Formula, Case, Theory, Result
gaseous MgCl(OEt)⁻, "doublet, anion of: chloro(ethoxo)magnesium", ωB97X-D3(BJ), Mg-Cl distance 2.318 Å; Mg-O distance 1.871 Å; Cl-Mg-O angle 115 degrees
gaseous MgClBr⁻, "doublet, anion of: bromochloromagnesium", ωB97X-D3(BJ), Mg-Cl distance 2.298 Å; Mg-Br distance 2.466 Å; Br-Mg-Cl angle 117 degrees
gaseous MgCl(SMe)⁻, "doublet, anion of: chloro(methanethiolato)magnesium", ωB97X-D3(BJ), Mg-Cl distance 2.315 Å; Mg-S distance 2.378 Å; Cl-Mg-S angle 114 degrees
gaseous MgCl(OtBu)⁺, "doublet, cation of: (tert-butoxo)chloromagnesium", ωB97X-D3(BJ), Mg-Cl distance 2.130 Å; Mg-O distance 1.880 Å; Cl-Mg-O angle 178 degrees
gaseous MgCl(NCO), name: chloro(isocyanato)magnesium, ωB97X-D3(BJ), Mg-Cl distance 2.167 Å; Mg-N distance 1.866 Å; Cl-Mg-N angle 180 degrees
gaseous MgCl(NEt2)⁺, "doublet, cation of: chloro(diethylamido)magnesium", ωB97X-D3(BJ), Mg-Cl distance 2.134 Å; Mg-N distance 2.033 Å; Cl-Mg-N angle 179 degrees
gaseous MgCl(NH2), name: amidochloromagnesium, ωB97X-D3(BJ), Mg-Cl distance 2.183 Å; Mg-N distance 1.878 Å; Cl-Mg-N angle 180 degrees
gaseous MgCl(OtBu)⁻, "doublet, anion of: (tert-butoxo)chloromagnesium", ωB97X-D3(BJ), Mg-Cl distance 2.326 Å; Mg-O distance 1.867 Å; Cl-Mg-O angle 117 degrees